PbSn$_2$S$_3$ (space group P-3m1)
functional: r2SCAN
lowest zone-center optical phonon frequency (negative if imaginary): -63.50 cm⁻¹

chalcopyrite cadmium tin phosphide, applied [001]–[100] shear of +6.75%
functional: MACE-MPA-0 (machine-learned potential)
lowest zone-center optical phonon frequency (negative if imaginary): 50.94 cm⁻¹

BeCd3Se4 (space group I-42m)
functional: HSE06
lowest zone-center optical phonon frequency (negative if imaginary): 54.29 cm⁻¹

ScMgAl (space group Imma)
functional: HSE06
lowest zone-center optical phonon frequency (negative if imaginary): 115.9 cm⁻¹

Cd$_7$S$_4$Se$_3$ (space group R3m)
functional: PBEsol
lowest zone-center optical phonon frequency (negative if imaginary): 20.10 cm⁻¹
direction-averaged lattice contribution to the thermal conductivity at 300 K: 5.317 W/(m K)
lattice thermal conductivity perpendicular to the c axis at 300 K: 5.716 W/(m K)
lattice thermal conductivity parallel to c (300 K): 4.520 W/(m K)
mean κ$_{lat}$ of the monoisotopic crystal at T = 300 K: 5.461 W/(m K)

Ca$_2$AgGaTe$_4$ (space group I-42m)
functional: r2SCAN
lowest zone-center optical phonon frequency (negative if imaginary): 29.44 cm⁻¹

ThCr2Si2-type BaRh$_2$As$_2$
functional: HISS
lowest zone-center optical phonon frequency (negative if imaginary): 84.62 cm⁻¹

InAlS$_3$ (space group Cmc2$_1$)
functional: HSE06+D3(BJ)
lowest zone-center optical phonon frequency (negative if imaginary): 47.44 cm⁻¹

InGaN$_2$ (space group R3m)
functional: r2SCAN
lowest zone-center optical phonon frequency (negative if imaginary): 64.07 cm⁻¹

wurtzite zinc oxide (space group P6$_3$mc), biaxial ε$_∥$ = +1.2%, (10-10) plane
functional: PBEsol
lowest zone-center optical phonon frequency (negative if imaginary): 88.27 cm⁻¹

V$_3$Se (space group Pm-3n), in the unit cell of Nb$_3$Se
functional: PET-OMat-S (machine-learned potential)
lowest zone-center optical phonon frequency (negative if imaginary): -87.55 cm⁻¹

MnAg2 (space group P4/nmm)
functional: r2SCAN
remark: not the ground state
lowest zone-center optical phonon frequency (negative if imaginary): 62.45 cm⁻¹